Computed values

With r2SCAN, we obtain for Ba2BiTaO6 (C2/m) (remark: has imaginary modes) a most imaginary phonon frequency of -24 cm⁻¹ and an ω_max of 785 cm⁻¹.
With r2SCAN+rVV10, we obtain for orthorhombic Zr2Sb2S7 (Imm2, no. 44) (remark: has imaginary modes) a most imaginary phonon frequency of -60 cm⁻¹, an ω_max of 389 cm⁻¹ and a highest zone-center longitudinal optical phonon frequency of 389 cm⁻¹.
With r2SCAN+rVV10, we obtain for monoclinic SrGa2Br8 (C2/m, no. 12) (remark: has imaginary modes) a most imaginary phonon frequency of -37 cm⁻¹, an ω_max of 311 cm⁻¹ and a highest zone-center longitudinal optical phonon frequency of 311 cm⁻¹.
With r2SCAN+rVV10, we obtain for trigonal Ce(HPO3)2 (P-3m1, no. 164) (remark: has imaginary modes) a most imaginary phonon frequency of -54 cm⁻¹, an ω_max of 2495 cm⁻¹ and a highest zone-center longitudinal optical phonon frequency of 2495 cm⁻¹.
With r2SCAN+U, we obtain for ScInW2O8 (P-3m1) (remark: has imaginary modes) a most imaginary phonon frequency of -53 cm⁻¹ and an ω_max of 1012 cm⁻¹.
Calculations on monoclinic Sr2BiAuO6 (C2/m, no. 12) with r2SCAN (remark: has imaginary modes) yield a most imaginary phonon frequency of -34 cm⁻¹, an ω_max of 696 cm⁻¹ and a highest zone-center longitudinal optical phonon frequency of 693 cm⁻¹.
With r2SCAN+U, we obtain for orthorhombic Ag2NiScF7 (Imm2, no. 44) (remark: has imaginary modes) a most imaginary phonon frequency of -27 cm⁻¹, an ω_max of 596 cm⁻¹ and a highest zone-center longitudinal optical phonon frequency of 584 cm⁻¹.
Calculations on cubic La8MgAl7O24 (Pm-3m, no. 221) with r2SCAN (remark: has imaginary modes) yield a most imaginary phonon frequency of -118 cm⁻¹.